Calculated properties

Within HSE06, magnesium incorporated on the bismuth sublattice (Mg_Bi) in LaCu2BiO2Te2 (space group P4mm) (1/4 substitution) (remark: doubtful: it includes the strain energy of another functional's geometry) is found to have an energy of substitution of -2.31 eV.